First-principles data

At the BEEF-vdW on rev-vdW-DF2 geometries level, an ordered monolayer of the thiol C11H22S (R-SH → RS* + H*, R = undec-10-enyl, H* on a surface anion) on bare rutile TiO₂(110) (5.23 molecules/nm², 2 per cell) (remark: this kind of calculation missed its lab check; sensitive to the slab's thickness; such changes were mostly too negative; not every molecule is bonded to the surface; protons moved, so the layer isn't quite the equation's product) shows a coating-induced work function change Δφ from the vacuum level shift under flat-band conditions of -0.53 eV.
According to rev-vdW-DF2, an ordered monolayer of the amine C10H6F17N (R-NH2 → RNH2*, R = 1H,1H,2H,2H-perfluorodecyl) on bare Al(111) (2.42 molecules per nm², 1 per cell) (remark: this kind of calculation missed its lab check; such changes were mostly too negative; a thicker slab binds a little more weakly) has a work function difference (coated minus uncoated) of -1.18 eV.
According to r2SCAN+rVV10 on rev-vdW-DF2 geometries, an ordered monolayer of the aminosilane C10H17NSi (O-H* + R-SiMe2(NMe2) → O-SiMe2R* + HNMe2, R = phenyl) on hydroxylated wurtzite ZnO(0001), with 5.6 bridging OH per nm² (2.22 molecules/nm², 2 per cell) (remark: this kind of calculation missed its lab check; the polar slab has an unscreened field; such changes were mostly too negative) has a coating-induced work function change Δφ from the vacuum level shift under flat-band conditions of 0.72 eV.
According to BEEF-vdW on rev-vdW-DF2 geometries, an ordered monolayer of the alcohol C12H26O (R-OH → RO* + H*, R = dodecyl, H* on a surface anion) on bare rutile GeO₂(110) (3.74 molecules/nm², 2 per cell) (remark: this kind of calculation missed its lab check; sensitive to the slab's thickness; such changes were mostly too negative; protons moved, so the layer isn't quite the equation's product) has a coating-induced work function change Δφ from the vacuum level shift under flat-band conditions of -2.25 eV.